Computed values

1. ReTb3O7 [Amm2], temp. 300 K: DFT-r2SCAN lattice thermal conductivity (a) 3.4 W/(m K), lattice thermal conductivity (b) 2.9 W/(m K), lattice thermal conductivity (c) 2.8 W/(m K)
2. TaCoSr2O6 [Fm-3m], temp. 300 K: r²SCAN+U lattice thermal conductivity 7.9 W/(m K), isotopically pure lattice thermal conductivity 8.0 W/(m K), lattice thermal conductivity in 100 nm grains 6.6 W/(m K), lattice thermal diffusivity 2.9 mm²/s, isochoric heat capacity 2.75 MJ/(m³ K), heat capacity weighted anharmonic linewidth percent of frequency 1.9